Relaxed structures from a DFT study of the Ga vacancy at the perfect basal screw dislocation in GaN (P63mc)

They can include metastable forms and reference structures, such as a clean host or a free molecule. Learned potentials proposed many of the starting structures, and made any amorphous part.

The defect in the dipole's cell (Ga287N288, charge +2, net moment 1 μB), relaxed in r2SCAN:
575
Lattice="16.6421 -15.5336 1.5917 16.5744 15.5336 -1.592 0 0 12.7345" pbc="T T T"
Ga 10.376 8.052 -0.582
Ga 21.436 8.093 -0.587
N 12.216 7.436 -0.455
N 21.439 10.042 -0.529
N 15.899 4.866 -0.351
Ga 12.22 5.487 -0.42
Ga 17.73 5.517 -0.393
N 17.739 7.461 -0.449
Ga 15.899 8.092 -0.409
N 15.904 10.041 -0.379
Ga 12.223 10.654 -0.428
Ga 17.742 10.685 -0.401
N 17.737 12.634 -0.307
N 12.201 2.26 -0.212
Ga 15.876 2.919 -0.209
Ga 15.902 13.267 -0.25
Ga 17.704 0.335 0.027
N 15.898 -0.322 0.082
Ga 12.232 0.315 0.15
N 3.862 2.28 0.225
Ga 29.741 2.915 0.226
N 17.754 -2.907 0.299
Ga 15.912 -2.272 0.269
N 12.239 -2.919 0.363
Ga 21.479 -2.275 0.427
N 10.426 -0.322 0.355
N 26.012 2.233 0.368
Ga 10.408 -2.265 0.507
N 10.396 -5.502 0.618
Ga 7.606 2.903 0.57
N 7.609 4.855 0.634
Ga 26.042 5.494 0.572
Ga 24.21 2.902 0.747
Ga 23.31 -4.855 0.761
N 23.304 -2.884 0.848
N 24.202 4.838 0.82
Ga 24.197 8.087 0.803
Ga 6.699 -4.841 0.897
N 6.69 -2.889 0.943
N 27.03 -5.535 1.03
Ga 9.442 5.474 0.982
N 9.433 7.428 0.993
N 20.5 7.475 1.021
Ga 20.486 5.539 1.075
Ga 13.14 8.078 1.144
Ga 18.659 8.106 1.136
Ga 20.507 10.685 1.083
Ga 4.857 -2.265 1.167
Ga 27.04 -2.296 1.229
N 9.391 2.248 1.232
N 20.454 2.29 1.193
N 13.145 4.854 1.19
N 18.656 4.882 1.201
Ga 14.977 5.502 1.233
N 14.979 7.451 1.183
N 13.144 10.03 1.167
N 18.666 10.05 1.177
Ga 14.982 10.675 1.218
N 28.87 -2.929 1.297
Ga 6.644 0.355 1.318
Ga 18.618 2.939 1.319
N 14.976 12.626 1.328
Ga 18.664 13.272 1.29
N 4.842 -0.315 1.401
N 14.965 2.268 1.403
Ga 13.129 2.907 1.368
N 27.059 -0.347 1.509
N 32.543 -0.318 1.529
Ga 1.156 0.332 1.516
Ga 28.871 0.317 1.547
Ga 20.431 0.363 1.549
N 18.648 -0.318 1.626
Ga 14.984 0.322 1.664
N 15.001 -13.259 1.754
Ga 18.683 -12.609 1.774
N 13.168 -0.324 1.755
N 28.809 2.266 1.812
N 18.692 -10.658 1.926
Ga 15.004 -10.029 1.926
N 15.001 -2.91 1.879
Ga 13.161 -2.273 1.927
Ga 18.675 -2.27 1.877
Ga 9.441 0.318 1.939
Ga 4.795 2.93 1.855
Ga 26.978 2.908 1.947
N 13.164 -10.673 1.979
Ga 20.528 -10.023 2.015
N 14.998 -8.08 1.988
Ga 13.156 -7.448 2.042
Ga 18.684 -7.44 2.014
N 18.688 -5.486 1.994
Ga 14.997 -4.86 1.976
N 20.52 -2.897 2.01
N 6.59 2.248 2.038
N 20.525 -8.072 2.113
N 13.162 -5.5 2.05
Ga 20.522 -4.858 2.082
N 9.46 -2.904 2.138
N 26.976 4.852 2.133
N 9.459 -8.092 2.193
Ga 9.467 -4.853 2.221
Ga 6.658 5.486 2.217
Ga 24.24 -7.473 2.344
N 24.252 -5.513 2.356
N 23.191 2.311 2.428
Ga 23.271 5.501 2.435
N 23.269 7.448 2.414
N 7.63 -5.495 2.461
Ga 7.64 -2.25 2.524
Ga 24.297 -2.305 2.501
Ga 26.103 -4.906 2.609
N 10.386 4.847 2.609
Ga 10.376 8.054 2.598
Ga 21.433 8.106 2.599
Ga 21.367 2.984 2.732
N 21.419 4.906 2.662
N 12.215 7.439 2.728
N 17.739 7.464 2.735
N 21.438 10.052 2.656
N 26.11 -2.971 2.774
N 3.923 -2.898 2.757
N 7.691 -0.309 2.75
Ga 10.373 2.901 2.822
N 15.901 4.866 2.833
Ga 12.22 5.488 2.762
Ga 17.73 5.519 2.793
Ga 15.899 8.094 2.773
N 15.905 10.042 2.802
Ga 12.223 10.661 2.755
Ga 17.742 10.687 2.781
Ga 29.785 -2.276 2.915
Ga 23.043 0.491 2.933
N 17.719 2.277 2.942
N 17.738 12.635 2.874
Ga 15.905 13.268 2.93
Ga 3.906 0.346 3.043
N 12.201 2.26 2.969
Ga 15.88 2.918 2.977
N 24.491 -0.522 3.071
N 2.084 -0.313 3.077
N 29.779 -0.325 3.131
Ga 31.617 0.325 3.136
N 21.371 -0.315 3.188
Ga 17.743 0.333 3.211
Ga 26.14 0.322 3.153
N 17.758 -13.255 3.343
N 15.925 -0.317 3.269
Ga 12.232 0.316 3.331
Ga 15.928 -12.615 3.357
N 3.861 2.282 3.407
Ga 29.752 2.918 3.403
N 15.93 -10.666 3.505
Ga 17.766 -10.023 3.521
N 12.24 -2.916 3.544
N 17.765 -2.897 3.485
Ga 15.919 -2.268 3.453
N 10.426 -0.321 3.537
N 21.459 -10.651 3.609
Ga 12.242 -10.031 3.59
N 12.23 -8.083 3.642
N 17.763 -8.071 3.599
Ga 15.922 -7.441 3.578
N 15.927 -5.491 3.571
Ga 12.236 -4.862 3.645
Ga 17.76 -4.852 3.574
Ga 21.448 -2.27 3.601
N 26.034 2.265 3.556
Ga 21.447 -7.458 3.722
N 21.444 -5.5 3.702
Ga 10.408 -2.264 3.688
Ga 10.393 -7.441 3.77
N 10.398 -5.494 3.801
Ga 7.607 2.905 3.753
N 7.608 4.858 3.817
Ga 26.047 5.511 3.752
N 23.295 -8.085 3.916
Ga 23.281 -4.931 3.914
N 23.252 -2.97 4
Ga 24.223 2.903 3.973
N 24.208 4.848 4.012
Ga 24.202 8.112 3.986
Ga 6.7 -4.837 4.077
N 6.69 -2.886 4.124
N 27.028 -5.526 4.213
Ga 9.442 5.477 4.165
N 9.432 7.435 4.176
N 20.498 7.482 4.205
Ga 4.856 -2.264 4.348
Ga 20.485 5.548 4.26
Ga 13.14 8.079 4.325
Ga 18.657 8.11 4.32
N 13.147 10.031 4.344
Ga 20.506 10.691 4.268
Ga 27.026 -2.275 4.401
N 9.39 2.25 4.415
N 20.471 2.296 4.381
N 13.144 4.856 4.373
N 18.66 4.881 4.385
Ga 14.976 5.504 4.415
N 14.979 7.453 4.365
N 18.666 10.054 4.361
Ga 14.987 10.674 4.4
N 28.852 -2.916 4.486
Ga 6.644 0.356 4.5
Ga 18.628 2.936 4.506
N 14.984 12.624 4.508
Ga 18.665 13.274 4.473
N 4.841 -0.314 4.582
N 14.96 2.269 4.583
Ga 13.125 2.909 4.55
N 32.547 -0.317 4.701
Ga 1.16 0.333 4.694
N 18.695 -0.303 4.83
N 27.036 -0.323 4.761
Ga 14.983 0.323 4.838
Ga 28.887 0.326 4.751
Ga 20.506 0.372 4.781
N 15.005 -13.26 4.937
N 13.168 -0.323 4.935
Ga 18.68 -12.609 4.955
N 28.829 2.273 4.997
Ga 4.794 2.93 5.038
N 18.69 -10.658 5.108
Ga 15.01 -10.027 5.107
N 15.001 -2.909 5.059
Ga 13.162 -2.271 5.109
Ga 18.68 -2.257 5.068
Ga 9.44 0.318 5.122
Ga 27.016 2.947 5.11
N 13.171 -10.67 5.161
Ga 20.526 -10.026 5.2
N 15.001 -8.078 5.17
Ga 13.162 -7.441 5.223
Ga 18.684 -7.437 5.198
N 13.164 -5.495 5.233
N 18.692 -5.481 5.179
Ga 14.999 -4.858 5.157
N 20.529 -2.871 5.212
N 6.59 2.249 5.22
N 20.522 -8.075 5.3
Ga 20.523 -4.843 5.273
N 9.461 -2.896 5.32
N 26.992 4.879 5.312
N 9.461 -8.077 5.376
Ga 9.47 -4.842 5.404
Ga 6.658 5.487 5.402
Ga 24.239 -7.472 5.532
N 24.247 -5.49 5.546
N 7.633 -5.477 5.645
Ga 24.236 -2.608 5.594
N 23.232 2.304 5.646
Ga 23.274 5.546 5.606
N 23.268 7.48 5.593
Ga 7.639 -2.249 5.707
Ga 26.113 -4.919 5.795
N 10.385 4.849 5.792
N 21.43 4.924 5.845
Ga 10.377 8.055 5.783
Ga 21.428 8.115 5.786
N 21.435 10.058 5.841
N 3.924 -2.894 5.94
N 7.689 -0.308 5.933
Ga 21.388 3.011 5.897
Ga 12.219 5.49 5.946
N 12.215 7.442 5.91
N 17.739 7.464 5.918
Ga 12.234 10.654 5.939
N 26.076 -2.922 5.952
Ga 10.371 2.902 6.006
N 15.899 4.868 6.016
Ga 17.729 5.52 5.975
Ga 15.898 8.093 5.957
N 15.906 10.041 5.985
Ga 17.744 10.687 5.966
Ga 29.799 -2.274 6.095
N 17.707 2.28 6.119
N 17.743 12.635 6.058
Ga 15.911 13.268 6.114
Ga 3.907 0.346 6.225
N 12.199 2.261 6.152
Ga 15.871 2.921 6.157
N 2.085 -0.311 6.257
N 29.82 -0.324 6.306
Ga 31.645 0.329 6.315
N 15.91 -0.32 6.445
Ga 17.718 0.339 6.375
Ga 26.286 0.398 6.404
N 17.76 -13.254 6.526
Ga 15.931 -12.612 6.54
N 21.461 -0.272 6.453
Ga 12.23 0.316 6.513
Ga 15.914 -2.27 6.635
N 3.861 2.282 6.59
Ga 29.761 2.925 6.595
N 15.93 -10.664 6.689
Ga 17.767 -10.022 6.704
N 12.241 -2.914 6.727
N 17.758 -2.904 6.662
N 10.424 -0.32 6.72
N 26.075 2.304 6.718
N 21.459 -10.65 6.794
Ga 12.258 -10.017 6.771
N 12.237 -8.074 6.823
N 17.763 -8.07 6.782
Ga 15.921 -7.442 6.762
N 15.924 -5.492 6.754
Ga 12.24 -4.858 6.829
Ga 17.757 -4.856 6.756
Ga 21.465 -2.237 6.804
Ga 21.448 -7.46 6.905
N 21.45 -5.498 6.886
Ga 10.408 -2.263 6.873
Ga 22.916 0.877 6.936
Ga 7.606 2.905 6.937
Ga 26.086 5.548 6.937
Ga 10.401 -7.427 6.95
N 10.4 -5.483 6.983
N 7.608 4.858 7.001
N 23.296 -8.082 7.101
Ga 23.279 -4.929 7.132
Ga 24.292 3.067 7.096
N 23.272 -2.934 7.183
N 24.241 4.957 7.177
Ga 24.203 8.104 7.178
Ga 6.7 -4.835 7.264
N 6.69 -2.884 7.309
N 24.493 -0.2 7.259
Ga 9.442 5.478 7.349
N 27.031 -5.518 7.392
N 9.433 7.436 7.358
N 20.499 7.475 7.39
Ga 4.856 -2.263 7.533
N 20.436 2.279 7.542
Ga 20.488 5.537 7.452
N 14.98 7.451 7.549
Ga 13.141 8.076 7.511
Ga 18.658 8.106 7.505
N 13.149 10.026 7.53
N 18.666 10.051 7.545
Ga 20.505 10.692 7.454
Ga 27.063 -2.281 7.607
N 9.39 2.25 7.599
N 13.143 4.856 7.556
N 18.656 4.883 7.567
Ga 14.975 5.503 7.599
Ga 14.989 10.672 7.585
N 28.874 -2.928 7.661
Ga 6.643 0.356 7.684
Ga 13.123 2.909 7.734
Ga 18.611 2.942 7.684
N 14.993 12.62 7.691
Ga 18.665 13.273 7.659
N 4.84 -0.313 7.766
N 14.959 2.269 7.767
N 27.168 -0.338 7.923
N 32.559 -0.316 7.887
Ga 1.168 0.334 7.879
Ga 28.968 0.325 7.943
Ga 20.387 0.356 7.948
N 18.618 -0.33 8.006
Ga 14.976 0.322 8.02
N 15.013 -13.257 8.123
Ga 18.681 -12.607 8.138
N 13.162 -0.324 8.118
N 15 -2.911 8.243
N 28.84 2.27 8.187
Ga 4.794 2.93 8.222
N 13.172 -10.666 8.348
N 18.691 -10.656 8.291
Ga 15.012 -10.025 8.293
Ga 14.998 -4.86 8.342
Ga 13.16 -2.271 8.293
Ga 18.667 -2.283 8.251
Ga 9.44 0.319 8.305
Ga 27.018 2.924 8.327
Ga 20.527 -10.023 8.385
N 15.001 -8.078 8.355
Ga 13.161 -7.441 8.412
Ga 18.683 -7.441 8.383
N 13.162 -5.496 8.419
N 18.687 -5.486 8.363
N 20.521 -2.897 8.38
N 6.589 2.248 8.404
N 20.524 -8.07 8.486
Ga 20.519 -4.864 8.458
N 9.46 -2.899 8.506
N 24.567 -0.511 8.493
N 23.19 2.234 8.55
N 26.987 4.854 8.503
N 9.475 -8.054 8.559
Ga 9.47 -4.847 8.592
Ga 6.659 5.486 8.586
Ga 24.239 -7.469 8.722
N 24.249 -5.494 8.736
N 7.632 -5.481 8.832
Ga 24.27 -2.474 8.816
Ga 23.267 5.512 8.808
N 23.265 7.456 8.784
Ga 7.639 -2.249 8.892
Ga 26.113 -4.914 8.984
N 10.385 4.848 8.975
N 21.426 4.875 9.024
Ga 10.376 8.053 8.97
Ga 21.43 8.109 8.969
N 21.436 10.053 9.024
N 26.11 -2.955 9.134
N 3.924 -2.894 9.126
N 7.688 -0.308 9.118
Ga 21.416 2.928 9.062
Ga 12.219 5.488 9.13
N 12.216 7.438 9.095
N 17.738 7.462 9.102
Ga 15.898 8.092 9.142
Ga 12.231 10.649 9.124
Ga 10.371 2.902 9.19
N 15.898 4.866 9.199
Ga 17.727 5.518 9.159
N 15.906 10.04 9.171
Ga 17.744 10.685 9.151
N 17.742 12.633 9.244
Ga 29.808 -2.28 9.285
N 12.199 2.26 9.337
N 17.705 2.272 9.303
Ga 15.87 2.919 9.342
Ga 15.91 13.266 9.301
N 2.086 -0.312 9.446
Ga 3.908 0.345 9.411
N 29.851 -0.334 9.505
Ga 26.229 0.324 9.539
Ga 31.663 0.327 9.509
N 21.223 -0.414 9.569
N 15.891 -0.324 9.632
Ga 17.693 0.331 9.573
N 17.764 -13.253 9.711
Ga 15.935 -12.612 9.728
Ga 12.229 0.316 9.698
Ga 15.91 -2.274 9.821
N 3.863 2.28 9.775
Ga 29.761 2.92 9.789
N 15.931 -10.664 9.875
Ga 17.768 -10.023 9.889
Ga 15.921 -7.443 9.948
N 15.922 -5.494 9.939
Ga 17.755 -4.862 9.945
N 12.24 -2.917 9.912
N 17.755 -2.91 9.851
N 10.424 -0.322 9.904
N 26.009 2.217 9.892
N 21.459 -10.651 9.978
Ga 12.255 -10.027 9.964
N 12.234 -8.082 10.01
N 17.763 -8.072 9.968
Ga 12.237 -4.862 10.016
Ga 21.473 -2.315 9.993
Ga 21.457 -7.45 10.092
N 21.465 -5.487 10.071
Ga 10.407 -2.265 10.057
Ga 7.606 2.902 10.12
Ga 26.024 5.473 10.121
Ga 10.397 -7.437 10.15
N 10.398 -5.491 10.174
Ga 24.143 2.772 10.192
N 7.609 4.854 10.184
N 23.298 -8.087 10.287
Ga 23.301 -4.889 10.324
N 24.192 4.764 10.34
Ga 6.7 -4.837 10.449
N 23.295 -2.904 10.378
Ga 24.199 8.096 10.361
N 6.69 -2.886 10.494
Ga 9.441 5.476 10.533
N 9.432 7.431 10.544
N 27.032 -5.53 10.578
Ga 20.488 5.525 10.619
N 20.498 7.465 10.569
Ga 20.506 10.686 10.638
Ga 4.856 -2.264 10.719
N 20.461 2.273 10.726
N 13.144 4.854 10.74
N 18.656 4.876 10.749
N 14.98 7.45 10.734
Ga 13.14 8.075 10.696
Ga 18.66 8.103 10.688
N 13.147 10.024 10.717
N 18.667 10.049 10.73
N 28.882 -2.936 10.843
Ga 27.06 -2.302 10.793
N 9.391 2.248 10.783
Ga 14.976 5.502 10.784
Ga 14.984 10.672 10.769
Ga 18.664 13.272 10.844
Ga 6.644 0.354 10.87
Ga 13.124 2.908 10.919
Ga 18.622 2.934 10.86
N 14.985 12.622 10.877
N 4.84 -0.315 10.952
N 14.96 2.268 10.953
N 27.128 -0.363 11.052
N 32.561 -0.319 11.083
Ga 1.168 0.333 11.069
Ga 28.924 0.318 11.104
Ga 20.391 0.356 11.118
N 18.613 -0.326 11.187
Ga 14.972 0.321 11.21
N 15.015 -13.258 11.31
Ga 18.683 -12.607 11.324
N 13.159 -0.325 11.304
N 14.997 -2.913 11.429
Ga 18.673 -2.279 11.435
N 28.804 2.265 11.36
Ga 4.794 2.928 11.406
N 13.173 -10.671 11.536
N 18.692 -10.656 11.477
Ga 15.012 -10.028 11.48
N 15 -8.08 11.54
N 18.688 -5.49 11.548
Ga 14.996 -4.862 11.528
Ga 13.158 -2.273 11.478
Ga 9.441 0.317 11.49
Ga 26.96 2.895 11.508
Ga 20.529 -10.02 11.569
Ga 13.159 -7.448 11.598
Ga 18.685 -7.443 11.567
N 13.162 -5.501 11.603
Ga 20.523 -4.866 11.647
N 20.521 -2.908 11.578
N 6.59 2.247 11.589
N 9.453 -8.106 11.743
N 20.528 -8.068 11.669
N 9.46 -2.901 11.69
N 26.968 4.837 11.681
Ga 9.468 -4.848 11.776
Ga 6.659 5.482 11.767
Ga 24.238 -7.463 11.907
N 24.25 -5.498 11.92
N 23.173 2.32 11.936
N 7.631 -5.489 12.015
Ga 24.313 -2.308 12.034
N 24.529 -0.451 12.013
Ga 23.273 5.466 11.964
N 23.271 7.425 11.958
Ga 7.639 -2.25 12.077
Ga 26.107 -4.907 12.168
N 10.386 4.846 12.159
N 21.413 4.896 12.21
N 26.123 -2.974 12.322
N 3.924 -2.898 12.31
N 7.69 -0.309 12.302
Ga 23.035 0.471 12.267
Ga 21.356 2.975 12.276
Ga 10.373 2.901 12.374
Ga 29.796 -2.28 12.468
N 17.714 2.277 12.487
N 2.086 -0.314 12.633
Ga 3.907 0.344 12.597
N 21.389 -0.313 12.733
N 29.81 -0.331 12.682
Ga 26.125 0.288 12.672
Ga 31.633 0.325 12.69
N 17.764 -13.254 12.896
Ga 15.935 -12.613 12.914
N 15.932 -10.665 13.06
Ga 12.235 -10.037 13.142
Ga 17.768 -10.024 13.074
Ga 15.92 -7.444 13.132
N 15.922 -5.494 13.123
Ga 17.755 -4.859 13.126
N 21.459 -10.653 13.16
N 12.227 -8.089 13.192
N 17.762 -8.073 13.151
Ga 12.235 -4.866 13.198
Ga 10.388 -7.451 13.321
Ga 21.462 -7.446 13.276
N 21.474 -5.486 13.256
N 23.297 -8.095 13.467
